crystal & system & theory & remark & result \\
\hline
AlHF* → AlH* + F* on the Al-terminated D0₂₃ ZrAl$_3$(110) surface & - & optB88-vdW//rev-vdW-DF2 & this method puts whole depositions too far uphill & ΔE$_{rxn}$ (species adsorbed separately) 0.17 eV \\
H transfer to the surface (SiH$_4$* → SiH$_3$* + H*) on the Si-terminated (112) slab of tetragonal WSi$_2$ with a preadsorbed O layer of 14.5 atoms nm⁻² & 1.24 nm² cell & rev-vdW-DF2 & not checked against measurements; the surface itself rearranges; the layer rearranges into a lower form than its reference; the layer has a lower arrangement that the search missed; may include a further rebuilding of the surface & ΔE$_{rxn}$ (species adsorbed separately) -0.08 eV \\
AlCl4* → AlCl3* + Cl* step on the (101) face of Al/Cu-terminated θ-CuAl2 & - & rev-vdW-DF2 & this method puts whole depositions too far uphill & ΔE$_{rxn}$ (species adsorbed separately) -0.55 eV \\
bare m-HfO$_2$($\bar{1}$11) surface & etch step F2(g) → F (on 1 Hf) + F (on 2 Hf), with the surface's O-Hf and O-O formed, and Hf-O parted (F2 breaking its F-F bond), 1.31 nm² cell & RPBE//r²SCAN+rVV10 & not checked against measurements; other bonds change too & reaction energy relative to the separated reactants -2.48 eV \\
SiF$_3$N(CH$_3$)$_2$* scission to SiF$_2$N(CH$_3$)$_2$* + F* on Si-terminated ZrSi$_2$ (021) (axis convention c < a < b) & - & optB88-vdW//rev-vdW-DF2 & not checked against measurements & ΔE$_{rxn}$ (species adsorbed separately) -0.65 eV \\
the reaction CH3OH* → CH3* + OH* on Si/Ti-terminated C54-TiSi2(131) (axes a < b < c) & - & r²SCAN+rVV10//rev-vdW-DF2 & not checked against measurements & ΔE$_{rxn}$ (species adsorbed separately) -1.30 eV \\
SiCl$_3$* → SiCl$_2$* + Cl* on the Ni-terminated δ-Ni$_2$Si(100) surface (b < a < c setting) with 13.4 Si/nm² preadsorbed & 1.05 nm² cell & optB88-vdW//rev-vdW-DF2 & not checked against measurements; the surface itself rearranges; the layer rearranges into a higher form than its reference, and a lower one may exist & ΔE$_{rxn}$ (species adsorbed separately) -0.62 eV \\
CH$_3$OH* → CH$_2$OH* + H* on Mo(110) precovered with 5.3 Cl/nm² & 1.12 nm² cell & rev-vdW-DF2 & not checked against measurements; the layer rearranges into a higher form than its reference, and a lower one may exist & ΔE$_{rxn}$ (species adsorbed separately) 0.01 eV \\
amorphous SiO2 with 4.1 OH per nm² & reaction O-H* + O-SiHMe2* → (O)2SiMe2* + H2 (later ligand exchange; following O-H* + SiH2Me2 → O-SiHMe2* + H2; the grafted Si is bonded to one O of the surface), 1.45 nm² cell & ωB97M-V//r²SCAN+rVV10 with a CCSD(T) cluster correction & not checked against measurements; one patch of a glass that a learned potential made & reaction energy ΔE$_r$ to the isolated products -0.63 eV; energy change of reaction up to the adsorbed products -0.69 eV; energy of desorption of the gaseous product 0.06 eV \\
amorphous InGaZnO4 & reaction Ga-O + NH3 → Ga-NH2 + H-O of one molecule with one Ga-O bond, at one 1.85 Å bond picked for a low product, with the attacked Ga bonded to 5 O, and the leaving O to 1 Ga and 2 In at angles of 97° and 150° to the bond & r²SCAN on r²SCAN+rVV10 geometries & the same calculation in r2SCAN+rVV10 missed its lab check on reaction energies; a learned potential made the glass; other bonds change too; the search is unsure in glasses with a metal; the attacked bond doesn't fully break; includes a lasting rearrangement of the glass & energy change on reaction, starting from the free gas and the gas-free glass (negative when favoured) 0.12 eV \\
SiBrI$_2$* → SiI$_2$* + Br* on the Mo/Si-terminated (110) surface of tetragonal MoSi$_2$ & - & optB88-vdW//rev-vdW-DF2 & not checked against measurements & ΔE$_{rxn}$ (species adsorbed separately) -0.13 eV \\
CH$_3$C(O)CHC(CH$_2$)O loss from adsorbed Rh(CH$_3$C(O)CHC(CH$_2$)O)(acac)2 to give Rh(acac)2* + CH$_3$C(O)CHC(CH$_2$)O* on Rh(100) & acac: acetylacetonate & RPBE//rev-vdW-DF2 & this method puts whole depositions too far uphill & ΔE$_{rxn}$ (species adsorbed separately) -0.11 eV \\
Si$_{0.5}$Ge$_{0.5}$(100)(2×1) with two H per dimer (one on each atom) & etch step (*Si)2(*SiH)GeH → the surface without it + GeH2(g) (GeH2 leaving, with its neighbour's H), at the Ge that starts bonded to H at 1.54, Si at 2.40, Si at 2.41 and Si at 2.44 Å, whose 2.41 Å bond breaks, whose 2.40 Å bond breaks, whose 2.44 Å bond breaks, 1.22 nm² cell & HSE06-D3(BJ)//r²SCAN+rVV10 & not checked against measurements; one random arrangement of the alloy & reaction energy (to the separated products, at the best site found) 6.45 eV \\
otherwise bare Ge(001)-(2×1) & reaction I* + H* → HI(g) (recombinative desorption) at neighbouring atoms of two dimers in one row (Ge-I and Sn-H), 2.56 nm² cell & RPBE//r²SCAN+rVV10 & not checked against measurements & reaction energy ΔE$_r$ to the isolated products 0.95 eV \\
reaction Ti(N(CH3)2)2Cl2* + H* → Ti(N(CH3)2)2Cl* + HCl* on Si/Ti-terminated Ti5Si3(0001) & - & r²SCAN+rVV10//rev-vdW-DF2 & this method puts whole depositions too far uphill; run without spin, with rev-vdW-DF2's change with spin added; the program warned about an electronic state & ΔE$_{rxn}$ (species adsorbed separately) 2.53 eV \\
(01$\bar{1}$2) face of α-AlF$_3$ after addition of one AlF$_3$ formula unit & ligand transfer F* + Ga(NMe2)3 → NMe2* + GaF(NMe2)2, which hands NMe2 to the added Al atom (originally bonded to 5 F), 1.92 nm² cell & RPBE//r²SCAN+rVV10 & not checked against measurements; the product has a lower form & energy of the separated products relative to the separated reactants 0.24 eV; ΔE$_{des}$ of the gaseous product 0.86 eV \\
reaction Hf(MeCp)2(CH3)* → Hf(MeCp)(CH3)* + (MeCp)* on Hf/N-terminated HfN(100) & - & rev-vdW-DF2 & this method puts whole depositions too far uphill & ΔE$_{rxn}$ (species adsorbed separately) -0.60 eV \\
bare Co(0001) & reaction AlMe3 → AlMe2* + Me* (dissociative adsorption), 0.84 nm² cell & RPBE//r²SCAN+rVV10 & not checked against measurements; other bonds change too & reaction energy from separated reactants to product -0.64 eV \\
amorphous La$_2$Si$_2$O$_7$ network & reaction Si-O + H2 → Si-H + H-O of one molecule with one Si-O bond, at one 1.59 Å bond picked for a low transition state, with the attacked Si bonded to 4 O, and the leaving O to 1 Si and 2 La at angles of 94° and 114° to the bond & r²SCAN+rVV10 & this method missed its lab check on reaction energies; a learned potential made the glass; other bonds change too; the search is unsure in glasses with a metal; the attacked bond doesn't fully break & energy change on reaction, starting from the free gas and the gas-free glass (negative when favoured) 0.91 eV \\
reaction AlH(CH3)2* → Al(CH3)2* + H* on Al-terminated γ-TiAl(110) precovered with 4.4 N(CH3)2 per nm² & 1.37 nm² cell & optB88-vdW//rev-vdW-DF2 & this method puts whole depositions too far uphill; the layer rearranges into a higher form than its reference, and a lower one may exist; an adsorbed state may be short-lived & ΔE$_{rxn}$ (species adsorbed separately) -0.98 eV \\
CH$_3$C(CH$_2$)(CH$_3$)NH$_2$(a) → CH$_3$C(CH$_2$)$_2$NH$_2$(a) + H(a) on the Pt(111) facet & - & rev-vdW-DF2 & not checked against measurements & ΔE$_{rxn}$ (species adsorbed separately) -0.30 eV \\
reaction Ni(CH3N(CH3)CH2CHN(CH3)CH3)* → Ni* + CH3N(CH3)CH2CHN(CH3)CH3* on Ni/Si-terminated NiSi(010) (axes b < a < c) & - & r²SCAN+rVV10//rev-vdW-DF2 & this method puts whole depositions too far uphill & ΔE$_{rxn}$ (species adsorbed separately) -0.04 eV \\
dimer-reconstructed Si(100)-(2×1) surface with each dimer atom capped by one F & etch step F(g) → F (on the site's own Sn), with the surface's Si-Si parted, and Si-F formed, and Sn-F parted (the first reaction of F• near the Sn-Si back bond of (*Si)SnF3; once the site has reacted with 2 F2; Sn in place of the reacting Si atom), 1.18 nm² cell & HSE06-D3(BJ)//r²SCAN+rVV10 & not checked against measurements & reaction energy relative to the separated reactants -3.39 eV \\
amorphous Hf$_2$Si$_2$O$_5$N$_2$ network & reaction Si-O + HCl → Si-Cl + H-O of one molecule with one Si-O bond, at one 1.58 Å bond picked for a low transition state, with the attacked Si bonded to 4 O, and the leaving O to 1 Si and 1 Hf at an angle of 139° to the bond & PBE0-D3(BJ) on r²SCAN+rVV10 geometries & the same calculation in r2SCAN+rVV10 missed its lab check on reaction energies; a learned potential made the glass; other bonds change too; the search is unsure in glasses with a metal; the molecule splits at another bond first; the attacked bond doesn't fully break & energy change on reaction, starting from the free gas and the gas-free glass (negative when favoured) 0.42 eV \\
surface reaction NH$_2$* + O* → NH* + OH* on ScSi(010) (setting c < a < b) with a mixed Sc/Si surface termination & - & r²SCAN+rVV10//rev-vdW-DF2 & not checked against measurements & ΔE$_{rxn}$ (species adsorbed separately) 0.70 eV \\
the reaction CHNH2* → CHNH* + H* on Al/Cu-terminated η2-CuAl(001) (axes b < c < a) & - & rev-vdW-DF2 & not checked against measurements & ΔE$_{rxn}$ (species adsorbed separately) -0.16 eV \\
bond scission in Si$_3$H$_8$* to give SiH$_3$SiH$_2$* and SiH$_3$* on Si-terminated NbSi$_2$(10$\bar{1}$2) with a pre-existing I adlayer of 5.2 atoms per nm² & 1.53 nm² cell & RPBE//rev-vdW-DF2 & not checked against measurements; an adsorbed state may be short-lived; the layer rearranges into a higher form than its reference, and a lower one may exist & ΔE$_{rxn}$ (species adsorbed separately) -0.78 eV \\
the reaction Al(N(CH3)2)2(Cp)* → Al(N(CH3)2)(Cp)* + N(CH3)2* on Al-terminated NiAl(100) & - & r²SCAN+rVV10//rev-vdW-DF2 & this method puts whole depositions too far uphill; an adsorbate's ring lies on the surface, and has nearly left its metal & ΔE$_{rxn}$ (species adsorbed separately) -0.11 eV \\
transfer of CH$_3$CH(CH$_2$)CH$_3$ from adsorbed Al(CH$_3$CH(CH$_2$)CH$_3$)(Me-amd) onto the Al/Ru-terminated RuAl(110) surface to leave adsorbed Al(Me-amd) & Me-amd: N,N'-dimethylacetamidinate & r²SCAN+rVV10//rev-vdW-DF2 & this method puts whole depositions too far uphill; the slab's lower magnetic state isn't used & ΔE$_{rxn}$ (species adsorbed separately) -0.17 eV \\
dissociation of adsorbed HCOOH into adsorbed HCOO and H on PF$_3$-precovered Ir(111) (2.9 PF$_3$ per nm²) & 1.03 nm² cell & RPBE//rev-vdW-DF2 & not checked against measurements & ΔE$_{rxn}$ (species adsorbed separately) -0.32 eV \\
reaction Al(Me-amd)(C2H5)2* → Al(Me-amd)(C2H5)* + C2H5* on Al-terminated Ni2Al3(10-11) & Me-amd: N,N'-dimethylacetamidinate & rev-vdW-DF2 & this method puts whole depositions too far uphill & ΔE$_{rxn}$ (species adsorbed separately) -0.83 eV \\
hydroxylated rutile SnO$_2$ (110) surface with terminal and bridging OH densities of 4.7 and 4.7 nm⁻² respectively & reaction O-H* + O-SnMe(NMe2)2* → (O)2SnMe(NMe2)* + HNMe2 (later ligand exchange; following O-H* + SnMe(NMe2)3 → O-SnMe(NMe2)2* + HNMe2; the grafted Sn is bonded to one O and one OH of the surface), 1.29 nm² cell & r²SCAN+rVV10 & not checked against measurements; other bonds change too; sensitive to the slab's thickness & reaction energy ΔE$_r$ to the isolated products 0.82 eV; energy change of reaction up to the adsorbed products -0.07 eV; energy of desorption of the gaseous product 0.88 eV \\